Computed values

We ran ωB97X-D3(BJ) on gaseous HfCpCl3 (name: trichloro(cyclopentadienyl)hafnium) and found that its Hirshfeld atomic charge of Hf is 0.56 e, its Hirshfeld charge of the cyclopentadienyl ligand is 0.08 e and its Hirshfeld net atomic charge on each chlorine is -0.21 e.
We ran HSE06 on the Co_Si defect in 4H-SiC (4H polytype, charge -1, spin 2, on the hexagonal site of Si, about Cs symmetry, nucleus: C with 4 Si at 1.88 to 1.89 Å, 4.77 Å from the atom with the most spin, mean of 2 alike) (remark: the ground state is unsure) and found that its ¹³C hyperfine tensor eigenvalue with the smallest absolute value is 1.79 MHz, its intermediate-magnitude principal value of the ¹³C hyperfine tensor is 1.84 MHz, its largest-magnitude principal component of the carbon-13 HFC tensor is 3.24 MHz and its core-polarization contribution to the ¹³C isotropic hyperfine coupling constant is -0.31 MHz.
When an O atom (in C2H3O2; bonded to C, and to Ga of the surface; one of 2 alike) of reacted acetic acid (split into C2H3O2 (on Ga) and H (on O)) on bare β-Ga2O3(010) (coverage 0.73 per nm²) is calculated with r2SCAN ΔSCF on r2SCAN+rVV10 geometries (remark: not checked against measurements; the surface is metastable, as it has a lower form; other products may be lower), the O 1s binding energy shift relative to O bonded to C in gas-phase AcOH is 0.38 eV, the initial-state part of BE(O 1s) − BE(1s of C-bonded O in AcOH gas) is 2.03 eV and the final-state component ΔE_final of the O 1s shift from O bonded to C in AcOH gas is -1.65 eV.
When NH2 adsorbed on bare rutile SnO2(110) (coverage 0.78 per nm², intact) is calculated with r2SCAN+rVV10, the highest adsorbate harmonic frequency is 3512 cm⁻¹.
We ran LDA on r2SCAN+rVV10 geometries on a shorted metal-ferroelectric-metal structure of Pca2_1 Hf0.5Zr0.5O2(001) with Mo(110) as top and bottom electrodes (8 cation planes thick, ordered alloy, bcc Mo strained to fit the film, abrupt single-domain model, polarization counted from cubic fluorite, with 1/2 O added and 1/2 H added for each outermost cation at its top interface) (remark: not checked against measurements; such voltages were far off in lab checks, mostly with the wrong sign) and found that its internal bias voltage at zero displacement field (top minus bottom electron barrier height) is 0.14 V.
We ran PBEsol ΔSCF on r2SCAN+rVV10 geometries on a Cl atom (bonded to Si, and to Zn of the surface) of intact adsorbed Si2Cl6 on amorphous InGaZnO4 with 6.9 OH per nm² (coverage 0.86 per nm²) (remark: not checked against measurements; one small patch, and a learned potential made the glass; the surface is metastable, as it has a lower form; at best metastable, as a reacted form is lower; a bond of the surface opens) and found that its Cl 2p3/2 binding energy shift relative to Cl bonded to Si in gas-phase Si2Cl6 is -2.75 eV.
We ran LDA on anti-aligned bilayer SnS2 under interlayer sliding (initial stacking AbC AcB, final stacking AbC BaC) (biaxial strain of +2%, stacking sequence read from the bottom up, capital letters denote anions) (remark: not checked against measurements) and found that its a (fixed at the monolayer value for the given strain) is 3.692 Å, its change in the electrostatic potential rise from the vacuum below to the vacuum above is -79.5 mV, its switchable 2D polarization (half the absolute change in out-of-plane dipole moment per unit area) is 0.352 pC/m, its sliding barrier ΔE is 26.38 meV per unit cell, its interlayer sliding barrier per unit area is 2.236 meV/Å^2 and its critical shear stress for interlayer sliding is 539 MPa.
When interstitial Mg in zinc-blende InP in F-43m (in the lowest form on its migration path) is calculated with HSE06 (remark: the same calculation in r2SCAN missed its lab check), the relaxation volume of the defect with charge +2, electron chemical potential at the VBM is 19.0 Å3 and the defect relaxation volume in charge state +2 at E_F = E_CBM is 47.4 Å3.